Calculated properties

According to PBE-D3(BJ), microporous SiO2 (IZA code ATO) at 380 K under a pressure of 4 bar has an energy relative to the quartz analog of 8.5 kJ/mol per T.